DFT results

formula, space group, case, functional, directionally averaged hole effective mass (harmonic mean) [mₑ], strain energy E_s [meV/atom], average in-plane stress (tensile positive) [GPa]
AlBN2, P-4m2, biaxially strained by +2% in the (110) plane, r2SCAN+D3(BJ), 0.687, 8.740, 9.034